{"formula": "TiNb3V2Bi2", "sg": "I4mm", "xc": "HSE", "density of states N(E) averaged over approximately E_F ± 0.4 eV [states/eV per atom]": 0.495, "highest zone-center phonon frequency of the computed cell [cm⁻¹]": 267.4, "alloy formation enthalpy from the P4/mmm parent compounds Ti2VBi and Nb2VBi [meV per atom]": -8.906}
{"formula": "cuprous oxide (Cu2O)", "sg": "P43212", "xc": "vdW-DF3-opt2", "density of states N(E) averaged over approximately E_F ± 0.4 eV [states/eV per atom]": 0.072, "ΔE (vs. Pn-3m phase) [meV per atom]": 155.2}
{"formula": "Ba2MgInAu4Zn4", "sg": "C2/m", "xc": "r2SCAN+rVV10", "density of states N(E) averaged over approximately E_F ± 0.4 eV [states/eV per atom]": 0.406}
{"formula": "MnCo2Al3", "sg": "Cmmm", "xc": "GGA-PBEsol", "remark": "not the ground state", "density of states N(E) averaged over approximately E_F ± 0.4 eV [states/eV per atom]": 0.824, "largest on-site spin moment [μ_B]": 0.747}
{"formula": "Y2Ag3Pt3P2", "sg": "Fmm2", "xc": "AM05", "density of states N(E) averaged over approximately E_F ± 0.4 eV [states/eV per atom]": 0.406}
{"formula": "TiPdSi", "sg": "P-6m2", "case": "on the lattice of ScPdSi", "xc": "HSE", "density of states N(E) averaged over approximately E_F ± 0.4 eV [states/eV per atom]": 0.417}
{"formula": "TiAuIn2", "sg": "P4/mmm", "xc": "WC", "density of states N(E) averaged over approximately E_F ± 0.4 eV [states/eV per atom]": 0.563}
{"formula": "TaPtAl2", "sg": "Cmmm", "xc": "r²SCAN", "density of states N(E) averaged over approximately E_F ± 0.4 eV [states/eV per atom]": 0.426, "highest zone-center phonon frequency of the computed cell [cm⁻¹]": 347.9}